First-principles data

Task: estimate the LDA on rescaled PBEsol geometries result for Co(40-43) (space group P6_3/mmc) (unreconstructed, terrace ending in a close pair of planes, vicinal to (10-11), second lowest-energy edge termination in PBEsol, whose least coordinated atom is Co with 6 neighbours) (remark: not checked against measurements).
Answer: vacuum work function 5.05 eV
Measurements on Co (hcp, P63/mmc) find a work function of 5 eV.

Q: What does PBEsol on HSE06 geometries give for a pair made of an yttrium-for-hafnium substitution and a carbon-for-oxygen substitution in ordered Hf0.5Zr0.5O2 (space group Pc) (polar orthorhombic phase, Hf and Zr in alternate (001) planes, charge 0, spin 1/2, on the O site with 2 Hf and 2 Zr at a mean 2.19 Å, about C1 symmetry) (remark: this charge is never the stable one)?
A: The N↑ − N↓ summed over all C atoms is 0.60 electrons, the N↑ − N↓ summed over all Hf atoms is 0.07 electrons, the N↑ − N↓ summed over all O atoms is 0.27 electrons, the N↑ − N↓ summed over all Y atoms is 0.03 electrons and the N↑ − N↓ summed over all Zr atoms is 0.03 electrons.

Task: estimate the r²SCAN-D4//ωB97X-D3(BJ) result for the gas-phase dissociative electron attachment e⁻ + TePh2 → TePh⁻ + Ph (remark: not checked against measurements).
Answer: thermodynamic energy threshold E_thr at 0 K 0.41 eV

Task: estimate the HSE06 on r²SCAN geometries result for an In atom (bonded to 6 O at 2.06 to 2.29 Å) (the lower in coupling of 2 such) in amorphous 10:1:1 indium-gallium-zinc oxide (defect-free, quenched sample 5) (remark: such values missed their lab check, which had only other elements; a learned potential made the glass).
Answer: ¹¹⁵In NQCC (C_Q) -205 MHz

Q: What does r²SCAN on HSE06 geometries give for a pair made of a lithium interstitial and a nitrogen-for-oxygen substitution in α-quartz SiO2 (space group P3_221) (charge -1, spin 1/2, about C1 symmetry, nucleus: O with 2 Si at 1.60 to 1.74 Å and 1 Li at 1.85 Å, 1.74 Å from the atom with the most spin) (remark: this charge is never the stable one)?
A: The CQ(¹⁷O) is -4.60 MHz and the Voronoi atomic spin population ρ is 0.117 electrons.

Task: estimate the DFT (r2SCAN) result for an In atom (bonded to 6 O; 3.79 Å from the defect) at interstitial H (charge -1; as H on metal; nearest metals Zn at 1.7 Å, In at 1.8 Å, Ga at 2.8 Å, In at 3.3 Å and In at 3.4 Å) in amorphous 4:1:1 indium-gallium-zinc oxide (remark: such values missed their lab check, which had only other elements; a learned potential made the glass; usually not the lowest form at this charge; the sign means little, as η is near 1).
Answer: ¹¹⁵In NQCC (C_Q) 146 MHz and quadrupolar asymmetry parameter ηQ 1

Task: estimate the harmonic transition-state theory on r²SCAN+rVV10//rev-vdW-DF2 result for the reaction MoO2I2* → MoOI2* + O* on Mo(321) precovered with 5.4 Si per nm² (1.11 nm² cell) (remark: the same calculation in rev-vdW-DF2 missed its lab check on clean surfaces' barriers; may be too fast, as any rise to the separated fragments isn't counted).
Answer: log10 of the reaction probability per gas-surface collision at 300 °C 0.0

Q: What does rev-vdW-DF2 give for subsurface interstitial O under the Pd(111) surface (the most weakly bound atom of an adsorbed layer of 15.1 O atoms/nm² (9 per cell), with the others left on the surface, most stable site up to 2.15 Å deep) (remark: a host atom moved far off its site; metastable, as a structure with a displaced host atom lies over 1 eV lower)?
A: The ν_min(O) (lowest of 3 modes, fixed host) is 404 cm⁻¹, the wavenumber ν̃ of the second highest of three localised oxygen vibrations in a static lattice is 526 cm⁻¹ and the highest of the three O normal-mode frequencies in a rigid host is 609 cm⁻¹.

Q: What does HSEsol give for interstitial F next to interstitial F in CaF2 (space group Fm-3m) (in its lowest form at each charge) (remark: the spin is unsure; not checked against measurements)?
A: The relaxation volume for q = +1, EF at the VBM is 18.8 Å^3 and the trace of the relaxation volume tensor for q = +1, EF at the CBM is 29.9 Å^3.

Task: estimate the G0W0@ωB97X-D3(BJ)//ωB97X-D3(BJ) result for gaseous Ru(PF3)5 (name: pentakis(trifluorophosphine)ruthenium) (remark: not checked against measurements).
Answer: ionization energy of occupied level 1, counted from the highest, degenerate levels grouped 9.0 eV, ionization energy of occupied level 2, counted from the highest, degenerate levels grouped 11.1 eV, ionization energy of occupied level 3, counted from the highest, degenerate levels grouped 12.8 eV, ionization energy of occupied level 4, counted from the highest, degenerate levels grouped 13.6 eV, ionization energy of occupied level 5, counted from the highest, degenerate levels grouped 14.2 eV and ionization energy of occupied level 6, counted from the highest, degenerate levels grouped 15.1 eV

Q: What does DFT (r2SCAN) give for an extra H atom in amorphous Ta4N (in one cell, at the highest saddle of the easiest endless path, with nearby atoms Ta 1.79, Ta 1.92, Ta 1.98, N 2.04 Å away) (remark: a learned potential made the glass)?
A: The Bader charge QB of hydrogen is -0.64 e, the approximate volume change per added H atom is 2.3 Å^3 and the maximum atomic displacement in the host (occurring for Ta) is 0.09 angstrom.

Task: estimate the rev-vdW-DF2 result for the band of the bend of OH bonded to Hf and two La (the 2nd highest in wavenumber of 4 such; one mode per cell) at the reacting site after the step O-HfCl3* + H2O → O-HfCl2(OH)* + HCl (earlier: HfCl4 binds at O-H and loses Cl as HCl) on hydroxylated hexagonal La2O3(0001) with 10.0 × 10¹⁴ OH per cm² (1.2 nm² cell) (remark: not checked against measurements; one of several forms of this termination; the product may have lower forms).
Answer: absolute IR intensity A per cell (E-field perpendicular to the surface) 0.6 km/mol

Task: estimate the r²SCAN+rVV10 result for the etch step XeF2(g) → 2 F (each on 1 Ge) + Xe (near the surface, with no covalent bond to it) (XeF2 breaking its Xe-F bond) on bare Ge(111), with adatoms and rest atoms (2×2) (1.66 nm² cell).
Answer: ZPE correction to the reactant adsorption energy 0 eV and vibrational zero-point correction to the product energy with respect to the infinitely separated reactants 0.01 eV

Q: What does HSE06 on r²SCAN geometries give for an O atom (bonded to 1 In and 3 Zn at 1.93 to 2.11 Å) in a-InZnO (In:Zn = 1:5) (defect-free, quenched sample 6) (remark: such values missed their lab check; a learned potential made the glass)?
A: The C_Q(¹⁷O) is 2.38 MHz.

Task: estimate the DFT (r2SCAN) result for Cu diffusion along the Σ7 (0001) twist grain boundary in hcp Ru (remark: this method missed its lab check).
Answer: Ea along [3-1-20], with any defect formation energy included 3.40 eV, Ea along [-15-40], with any defect formation energy included 3.40 eV, activation energy in the easiest direction minus the bulk value -1.34 eV and difference between grain-boundary and bulk activation energies plus segregation energy (lowest-barrier direction) -1.92 eV

Task: estimate the rev-vdW-DF2 result for an ordered monolayer of the thiol C4H10S (R-SH → RS* + ½ H2, R = butyl) on clean (100) facet of TiC (4.29 molecules per nm², 2 per cell) (remark: this kind of calculation missed its lab check; such changes were mostly too negative).
Answer: work function change upon coating -2.02 eV

Q: What does DFT (r2SCAN) give for an isolated [10-10] nanowire with a diameter of 0.61 nm, made of Ni2Al3 (space group P-3m1) (15 atoms per repeat, as Al9Ni6) (remark: this method missed its lab check on elements' work functions)?
A: The work function Φ is 4.29 eV.

Task: estimate the DFT (r2SCAN) result for S trapped at a vacancy of Zr in ZrN (space group Fm-3m) (S next to 1 N, including the vacancy's formation, S taken from S2 gas, removed Zr referred to the pure element) (remark: not checked against measurements).
Answer: solution energy E_sol excluding zero-point energy 5.16 eV and solution energy E_sol including zero-point energy 5.19 eV

Q: What does ωB97M-V/SMD//B3LYP-D4 give for H3PO4-mediated Si–N bond breaking with H3O⁺ participation in the SiH(OH)2-NHSiH3 cluster model of SiN_x in aqueous media (3 further explicit waters, etchant at 1 mol/L, its parts already together, associative path) (remark: this method missed its lab check; ωB97M-V's Si-N barriers are far below those from measured etch rates)?
A: The ΔG‡(25 °C, largest rise from reactants or any earlier minimum) is 20.6 kJ/mol and the base-10 logarithm of the per-bond Eyring rate in s⁻¹ at 25 °C and a pre-associated etchant concentration of 1 mol L⁻¹ is 9.2.

Q: What does HSE06 on r²SCAN geometries give for an O atom (bonded to 1 In and 2 Ga; 2.51 Å from the defect) at an O vacancy holding one H (charge -1; as H on metal; the missing O was bonded to 1 In, 1 Ga and 1 Zn; nearest metals Ga at 1.5 Å, Zn at 1.7 Å, In at 2.3 Å, Zn at 3.0 Å and Zn at 3.3 Å) in InGaZnO4 in a low-density amorphous state at 5.24 g/cm³ (remark: such values missed their lab check; a learned potential made the glass; it may ionize in a larger cell; metals trap two of the electrons, and in HSE06 such forms are almost never as stable as charge +1)?
A: The C_Q(¹⁷O) is 6.30 MHz.

Task: estimate the LAK on r²SCAN geometries result for an In atom (bonded to 6 O; 3.60 Å from the defect) at an O vacancy (charge 0; the missing O was bonded to 2 In and 1 Zn; nearest metals In at 1.5 Å, In at 1.9 Å, Zn at 2.1 Å, Zn at 3.6 Å and In at 3.6 Å) in a-InZnO (In:Zn = 2:1) (remark: such values missed their lab check, which had only other elements; a learned potential made the glass; includes a lasting rearrangement of the glass).
Answer: ¹¹⁵In NQCC (C_Q) 169 MHz

Q: What does r²SCAN on HSE06 geometries give for Cl on O's site next to Y on Al's site in alpha-Al2O3 (space group R-3c) (charge 0, spin 1/2, about C1 symmetry, nucleus: Y with 8 O at 2.09 to 3.07 Å and 1 Cl at 2.44 Å, part of the defect and with the most spin) (remark: this charge is never the stable one)?
A: The Voronoi atomic spin population ρ is 0.432 electrons.

Q: What does HSE06 on r²SCAN geometries give for an In atom (bonded to 6 O; 3.75 Å from the defect) at an O vacancy (charge +2; the missing O was bonded to 2 In and 1 Ga; nearest metals Ga at 2.2 Å, In at 2.5 Å, Ga at 2.5 Å, In at 2.9 Å and In at 3.5 Å) in amorphous In-Ga oxide (In:Ga = 1:2) (remark: such values missed their lab check, which had only other elements; a learned potential made the glass)?
A: The ¹¹⁵In NQCC (C_Q) is 199 MHz.

Task: estimate the HSE06 on r²SCAN geometries result for a Ga atom (bonded to 4 O; 2.93 Å from the defect) at an O vacancy (charge +2; the missing O was bonded to 2 Ga and 1 Zn; nearest metals Zn at 2.8 Å, Ga at 2.9 Å, Ga at 3.0 Å, Zn at 3.0 Å and Ga at 3.3 Å) in a-GaZnO (Ga:Zn = 1:2) (remark: such values missed their lab check; a learned potential made the glass; includes a lasting rearrangement of the glass).
Answer: ⁷¹Ga quadrupolar coupling constant C_Q 25.9 MHz

Task: estimate the r²SCAN+rVV10 result for AlMe2(OiPr) adsorbed on hydroxylated wurtzite ZnO(0001), with 5.6 bridging OH per nm² (coverage 0.92 per nm², intact) (remark: the slab has an unscreened polarization field; a bond of the surface opens).
Answer: q_ads (Bader, net) 0.14 e and adsorption-induced change in vacuum level, ΔE_vac 0.67 eV

Task: estimate the r²SCAN with HSE06 band edges + a polaron self-interaction correction result for Mg on Si's site in HfSiO4 (space group I41/amd).
Answer: zero-phonon transition energy for electron capture by the q = -1 defect 5.35 eV, Franck-Condon shift dFC for capture of an electron by a center of charge -1 1.35 eV, average vibrational quantum for electron capture by a centre of charge -1 56 meV, lower bound on the HR factor for electron capture at charge -1 24.1, configuration-coordinate crossing-point barrier for electron capture by the -1 charge state 2.95 eV and luminescence band width at 300 K for capture of an electron by the defect with charge -1 0.73 eV

Q: What does hybrid DFT (HSE06) give for interstitial O near the a-SiO2/a-InGaZnO4 interface (1.8 Å into the amorphous InGaZnO4 from interface 1, bonded to 1 In + 1 Si + 1 Zn at charge +2, bonded to 1 In + 1 Si + 1 Zn at charge -2) (remark: one site in one model; the defect moves or rebonds away from this site; this method missed its lab check)?
A: The 17O isotropic hyperfine interaction at the main spin-bearing atom, charge state +1 is -49.5 MHz.

Task: estimate the RPBE//rev-vdW-DF2 result for PtF on Pt(111) (remark: the same calculation in rev-vdW-DF2 missed its lab check).
Answer: formation energy E_f with respect to solid platinum and gaseous HF and H2 0.98 eV

Q: What does optB88-vdW//rev-vdW-DF2 give for the reaction Al(C2H5)(Cp)* → Al(Cp)* + C2H5* on Al-terminated NiAl(100) (remark: the same calculation in rev-vdW-DF2 missed its lab check; an adsorbate's ring lies on the surface, and has nearly left its metal)?
A: The activation energy from the adsorbed reactant is 0.69 eV.

Q: What does HSE06+D3(BJ) give for an O vacancy near the a-HfO2/monolayer-WSe2 interface (2.0 Å into the amorphous HfO2 from interface 1, at a site bonded to 3 Hf) (remark: one site in one model; one charge is only metastable; the defect moves or rebonds away from this site; includes a wider rearrangement of the stack; a lower structure may be missing; this method missed its lab check; includes rebonding)?
A: The ΔQ (+2/0) is 22.5 amu^½ Å.

Q: What does DFT (r2SCAN) give for a Ga atom (bonded to 5 O; 2.84 Å from the defect) at an O vacancy (charge +2; the missing O was bonded to 3 Ga; nearest metals Ga at 2.0 Å, Ga at 2.0 Å, Ga at 2.3 Å, Ga at 2.8 Å and Ga at 3.0 Å) in a-InGaO (In:Ga = 1:5) (remark: such values missed their lab check; a learned potential made the glass)?
A: The ⁷¹Ga quadrupolar coupling constant C_Q is 27.0 MHz and the quadrupolar asymmetry parameter ηQ is 0.69.

Q: What does DFT (r2SCAN) give for an O atom (bonded to 3 In and 1 Ga; 3.64 Å from the defect) at interstitial H (charge -1; as a hydroxyl; nearest metals In at 2.8 Å, In at 2.9 Å, Ga at 2.9 Å, In at 3.0 Å and In at 3.1 Å) in a-InGaO (In:Ga = 2:1) (remark: not checked against measurements; a learned potential made the glass; metals trap two of the electrons, and in HSE06 such forms are almost never as stable as charge +1; includes a lasting rearrangement of the glass; without the cell's charged background, about 0.2 eV higher per unit of positive charge; with the core hole its sign may differ)?
A: The initial-state contribution to the O 1s binding energy shift from the average over O atoms in the defect-free film is -0.16 eV and the defect-induced initial-state shift in the O 1s binding energy of the same atom is -0.11 eV.